First-principles data

r2SCAN meta-GGA predicts that Rb<sub>3</sub>PO<sub>4</sub> (space group Pnma) has a bulk over shear modulus of 2.16, a longitudinal sound speed of 4.00 km/s, a transverse sound speed of 2.14 km/s, a mean sound speed of 2.39 km/s, a Debye temperature of 266 K and a minimum lattice thermal conductivity of 0.65 W/(m K).

r2SCAN meta-GGA gives yttrium scandium arsenide (YSc<sub>3</sub>As<sub>4</sub>) (space group Cmmm) (remark: metallic, and in good metals electrons carry most of the heat) a bulk over shear modulus of 1.49, a longitudinal sound speed of 5.77 km/s, a transverse sound speed of 3.44 km/s, a mean sound speed of 3.81 km/s, a Debye temperature of 407 K and a minimum lattice thermal conductivity of 0.91 W/(m K).

r2SCAN meta-GGA predicts that Ni17S18 (space group R-3m) (remark: metallic, and in good metals electrons carry most of the heat) has a bulk over shear modulus of 2.68, a longitudinal sound speed of 5.55 km/s, a transverse sound speed of 2.77 km/s, a mean sound speed of 3.11 km/s, a Debye temperature of 382 K and a minimum lattice thermal conductivity of 1.1 W/(m K).

r2SCAN meta-GGA predicts that TiPdZn6 (space group P4/mmm) (remark: metallic, and in good metals electrons carry most of the heat) has a bulk over shear modulus of 2.07, a longitudinal sound speed of 4.99 km/s, a transverse sound speed of 2.71 km/s, a mean sound speed of 3.02 km/s, a Debye temperature of 372 K and a minimum lattice thermal conductivity of 0.99 W/(m K).

r2SCAN meta-GGA gives Ti<sub>2</sub>NiPt intermetallic (space group Pmmn) (remark: metallic, and in good metals electrons carry most of the heat) a bulk over shear modulus of 3.65, a longitudinal sound speed of 4.99 km/s, a transverse sound speed of 2.23 km/s, a mean sound speed of 2.52 km/s, a Debye temperature of 305 K and a minimum lattice thermal conductivity of 0.87 W/(m K).

r2SCAN meta-GGA gives ScRhPt6 (space group P4/mmm) (remark: metallic, and in good metals electrons carry most of the heat) a bulk over shear modulus of 2.57, a longitudinal sound speed of 4.50 km/s, a transverse sound speed of 2.28 km/s, a mean sound speed of 2.55 km/s, a Debye temperature of 305 K and a minimum lattice thermal conductivity of 0.81 W/(m K).

r2SCAN meta-GGA predicts that Ca4Au3 (space group R-3m) (remark: metallic, and in good metals electrons carry most of the heat) has a bulk over shear modulus of 2.62, a longitudinal sound speed of 3.09 km/s, a transverse sound speed of 1.56 km/s, a mean sound speed of 1.75 km/s, a Debye temperature of 174 K and a minimum lattice thermal conductivity of 0.39 W/(m K).

r2SCAN meta-GGA gives BaPdAuAl<sub>2</sub> intermetallic (space group P4/nmm) (remark: metallic, and in good metals electrons carry most of the heat) a bulk over shear modulus of 2.97, a longitudinal sound speed of 3.62 km/s, a transverse sound speed of 1.75 km/s, a mean sound speed of 1.96 km/s, a Debye temperature of 208 K and a minimum lattice thermal conductivity of 0.50 W/(m K).